Simulation summary

According to DFT (PBE), S_N in cubic SnCu₄N₄ (P-43m) (substitution level 1/16) has a substitutional energy of -2.04 eV. According to LAK, Sn_Al in rhombohedral AlInSc₂O₆ (R3) (substitution level 1/4) (remark: doubtful: it includes the strain energy of another functional's geometry) has a substitutional energy of 5.78 eV.